Calculated properties

When Y2Cu4Ga3Sn intermetallic (P-4m2) is calculated with r2SCAN meta-GGA, the formation energy is -0.45 eV/atom.
When the potassium thallium silver iodide K3Tl2AgI6 (C2/m) is calculated with r2SCAN+rVV10, the formation energy is -1.09 eV/atom.
We ran r2SCAN meta-GGA on the cesium uranium oxide Cs5UO6 (C2/m) and found that its formation energy is -2.15 eV/atom.
We ran r2SCAN+rVV10 on HgH4TeO6 (Pna2_1) and found that its formation energy is -0.99 eV/atom.